Computed values

Crystal, Space group, Case, Functional, Remark, Result
AuAlSe2, I-42d, -, SevenNet-0 (machine-learned potential), without LO-TO splitting, highest-frequency Γ mode without LO–TO splitting 314 1/cm
SrMg2Hg6, Immm, "+3.6% biaxial strain in the (001) plane, other dimensions held", DFT (r2SCAN), -, mean nearest-neighbour (NN) spacing 2.984 angstrom; shortest center-to-vertex distance in the Hg coordination polyhedron 2.898 angstrom; maximum first-shell Hg–neighbour separation r_max 4.012 angstrom
Mg2Cd3ZnO6, No. 10, -0.5% strain applied along the [010] axis, DFT (r2SCAN), -, E(ε) − E(0) 0.198 meV/atom; uniaxial stress (tension positive) -0.914 GPa
Sr2NiAuAl4, Amm2, -1% biaxial strain in the (001) plane, DFT-PBEsol, -, V/N 21.2 Å^3/atom
V2WRu3Si3, No. 38, -, DFT (LDA), "doubtful: the average over energy may be far from the value at the Fermi level itself, and can even change the other way", N(E) within ~0.2 eV of EF 1.000 states/eV per atom
Mg4RhPd2Ag, No. 166, "biaxial ε∥ = +2%, (0001) plane", DFT (r2SCAN), -, N(E) within ~0.2 eV of EF 0.409 states/eV per atom; E(ε) − E(0) 7.977 meV/atom; half-trace of the in-plane stress tensor (compression negative) 3.954 GPa
HfTi3SiC2, Cmcm, -, DFT (r2SCAN), -, N(E) within ~0.4 eV of EF 0.434 states/eV per atom
BaMg2Ge2, No. 139, -, OFR2, -, calculated electronic band gap 0.00 eV
RbKOsO2F4, No. 8, external pressure of 8 GPa, hybrid DFT (HSE06), -, calculated electronic band gap 3.19 eV
ScAlSb2, No. 186, -, TPSS, doubtful: it includes the strain energy of another functional's geometry, formation energy from the elements -0.34 eV per atom
CsKTeSe, No. 156, +2.4% strain applied along the [11-20] axis, mTASK, -, direction-averaged hole mass mh (harmonic mean) 2.755 m_e
MnAg3, No. 221, -, DFT (r2SCAN), not the ground state, N(E) within ~0.2 eV of EF 0.384 states/eV per atom; mean Fermi speed 9.129 10⁵ m/s; degree of spin polarisation around EF -30.83 %; shear modulus (VRH average) 32.91 GPa; Hill Young's modulus EH 89.00 GPa; elastic constant C11 120.5 GPa